Simulation summary

Ca10(CO3)(PO4)6 (space group P1) | r²SCAN | average atomic basin volume of calcium from Bader analysis 12.0 Å^3 | average atomic basin volume of carbon from Bader analysis 2.7 Å^3 | average atomic basin volume of phosphorus from Bader analysis 2.7 Å^3 | average atomic basin volume of oxygen from Bader analysis 14.9 Å^3
Ca2B2O5 (space group P-1) | r²SCAN | average atomic basin volume of calcium from Bader analysis 11.8 Å^3 | average atomic basin volume of boron from Bader analysis 1.6 Å^3 | average atomic basin volume of oxygen from Bader analysis 16.5 Å^3
CrFe4Co (space group P4/mmm, #123) | r²SCAN | distance between the nearest iron and cobalt atoms 2.45 angstrom | distance between the nearest chromium and iron atoms 2.48 angstrom
LiZr4S8 (space group F-43m) | r²SCAN | distance between the nearest lithium and sulfur atoms 2.40 angstrom | distance between the nearest zirconium and sulfur atoms 2.56 angstrom
Mg4In3Sn (space group Pmma, #51) | r²SCAN | distance between the nearest magnesium and indium atoms 3.11 angstrom | distance between the nearest magnesium and tin atoms 3.14 angstrom
Ni14RuGa (space group Amm2, #38) | r²SCAN | average atomic basin volume of nickel from Bader analysis 10.8 Å^3 | average atomic basin volume of ruthenium from Bader analysis 14.1 Å^3 | average atomic basin volume of gallium from Bader analysis 10.6 Å^3
CaGaSi (space group P-6m2) | r²SCAN | imaginary dielectric function ε_2 (interband only) at 0.5 eV 0.00 | imaginary dielectric function ε_2 (interband only) at 0.75 eV 0.25 | imaginary dielectric function ε_2 (interband only) at 1 eV 17 | imaginary dielectric function ε_2 (interband only) at 1.25 eV 16 | imaginary dielectric function ε_2 (interband only) at 1.5 eV 7.2 | imaginary dielectric function ε_2 (interband only) at 2 eV 3.4
Cs3TlTe2O8 (space group P-3m1, #164) | r²SCAN | distance between the nearest tellurium and oxygen atoms 1.81 angstrom | distance between the nearest thallium and oxygen atoms 2.76 angstrom | distance between the nearest cesium and oxygen atoms 2.84 angstrom